DFT results

formula, space group, system, method, incompressibility [GPa]
IrCuAl4, No. 123, -, MACE-MPA-0 (machine-learned potential), 118
InAlAsSb, Pmm2, on the lattice of InGaAsSb, DFT (PBE), 47